Calculated properties

At the LAK on r2SCAN geometries level, a Ga atom (bonded to 4 O at 1.83 to 1.86 Å) in a-Ga-Zn-O (cation ratio Ga:Zn = 1:1) (pristine, quenched model 7) (remark: such values missed their lab check; a learned potential made the glass) shows a quadrupole interaction constant C_Q of the ⁷¹Ga nucleus of -7.8 MHz.

At the GGA-PBEsol level, diffusion of the Nb_Ti-V_Ti complex in alpha-Ti (path: the lowest for long-range travel within one plane) (remark: a rival form or path lies close; this method missed its lab check) shows a minimum eigenvalue of ΔPij = Pij(saddle) − ⟨Pij(ground state)⟩, averaged over orientations, P being the elastic dipole tensor (positive for expansion) of -7.5 eV, a second-largest eigenvalue of the migration dipole tensor P_sad − ⟨Pgs⟩, ground state averaged over its orientations, positive sign for dilation of -2.0 eV and a maximum eigenvalue of the elastic dipole difference P_saddle − ⟨Pgs⟩, with ⟨ ⟩ the average over orientations (positive = expansive) of 5.9 eV.